DFT results

| formula | symmetry | method | permittivity at 633 nm (ε1) | permittivity at 633 nm (ε2) |
|---|---|---|---|---|
| WSe2 (tungsten(IV) selenide) | C2/m | r²SCAN+rVV10 | 9.1 | 5.9 |
| CrNiP | P-62m | r2SCAN | 3.6 | 18 |
| Zr3PtN | Cmcm | r2SCAN | -0.15 | 21 |
| HfTiAg2Ge4 | P4mm | r2SCAN | -2.7 | 26 |
| BiIn2S4 | Imma | r²SCAN+rVV10 | 6.8 | 2.4 |
| YMgPdPt | F-43m | r2SCAN | -11 | 9.3 |
| Y6BSe5 | C2/m | r2SCAN | 1.9 | 5.6 |
| Y2AgIn3 | P3m1 | r2SCAN | 2.1 | 28 |
| Ca2In2Ga | C2/m | r2SCAN | 1.9 | 26 |
| Ca2In3Ga | P3m1 | r2SCAN | 7.9 | 63 |
| Nb3Ir2Pt | P4/mmm | r2SCAN | 3.3 | 30 |
| Ba4AuZn | P4/mmm | r²SCAN+rVV10 | -5.0 | 8.7 |
| La2MgRh4Si3 | P-4m2 | r2SCAN | 1.9 | 17 |
| Ag2Au3Zn3 | Immm | r2SCAN | -16 | 8.2 |
| Sr2MgAu4Ga3 | P-4m2 | r2SCAN | -14 | 16 |
| Mg2Ir3In | Cmmm | r2SCAN | -1.5 | 14 |
| La3CrC3 | Cmcm | r2SCAN | 8.2 | 13 |
| Nb3Ga2C | P4132 | r2SCAN | 1.6 | 27 |
| BaCaPdAu | R3m | r2SCAN | -5.1 | 12 |
| MnNiZn | Imm2 | r2SCAN | 1.5 | 14 |
| La3MgIn2 | P-3m1 | r2SCAN | -0.78 | 23 |
| MnFePd4Ga2 | P4/mmm | r2SCAN | -4.1 | 12 |
| CeNi5B2 | Immm | r2SCAN | -7.9 | 31 |
| Ta4Mo | I4/m | r2SCAN | -0.40 | 17 |
| Mg6Pd7Al16 | Fm-3m | r2SCAN | -11 | 23 |
| VCr2C | Cmcm | r2SCAN | 2.7 | 30 |
| LaAuGa | Imm2 | r2SCAN | 1.3 | 21 |
| Mn2FeAl3 | P4/mmm | r2SCAN | -1.6 | 22 |
| Cu2AuZn3 | Cmmm | r2SCAN | -12 | 9.3 |
| RhIrTe4 | P2/m | r²SCAN+rVV10 | 2.9 | 18 |
| BaMgZn2Si2 | P-3m1 | r2SCAN | 18 | 18 |
| WFe4Pt | F-43m | r2SCAN | 1.5 | 29 |